## thermal ALD cycle Ru(CO)5 / purge / HCOOH / purge for Ru on Ru(0001), doses: 10 Pa for 2 s then 100 Pa for 10 s, with 5 s purges
a mean-field microkinetic model on RPBE//rev-vdW-DF2 (worse than guessing on published processes) results
remark: this model missed its lab check; the model has no sink for the precursor's carbon, so any that stays limits growth; unlimited, CVD-like growth from an endless supply of gas
net per-cycle Ru growth at 100 °C: 770 atoms/nm²
net per-cycle Ru growth at 300 °C: 140000 atoms/nm²
net per-cycle Ru growth at 400 °C: 130000 atoms/nm²

## thermal ALD of RuSi on Ru/Si-terminated CsCl-type RuSi(110) from Ru(tmm)(CO)3, then SiH3Cl, doses: 10 Pa for 2 s then 100 Pa for 10 s, with 5 s purges, tmm: trimethylenemethane
a mean-field microkinetic model on r²SCAN+rVV10//rev-vdW-DF2 (worse than guessing on published processes) results
remark: this model missed its lab check; the model has no sink for the precursor's carbon, so any that stays limits growth; saturation is unsure, as dense layers rebuild the surface; no growth of RuSi, with solid C favoured; that may be false, as this functional puts deposition too far uphill
net per-cycle Ru growth at 200 °C: 0.00 atoms/nm²
net per-cycle Si growth at 200 °C: 0.00 atoms/nm²
net per-cycle Ru growth at 300 °C: 0.00 atoms/nm²
net per-cycle Si growth at 300 °C: 0.00 atoms/nm²